DFT results

Formula  Symmetry  Case  Method  Remark  Result
tetragonal MnCo8  I4/mmm, tetragonal  -  MEAM (force field)  without LO-TO splitting  highest zone-center phonon 245 cm-1
V2CrMn  Fm-3m  -  HSE06  -  density of states within about 0.2 eV of the Fermi level 0.594 states/eV per atom; mean Fermi velocity 5.217 10⁵ m/s
LaYAgCu  F-43m  Ca substituting for Y, 1 in 8  r2SCAN  -  density of states within about 0.4 eV of the Fermi level 0.771 states/eV per atom
rhombohedral MgScS2  R-3m, rhombohedral  (11-20) slab, 10.8 Å film  PBEsol  -  calculated band gap 0.00 eV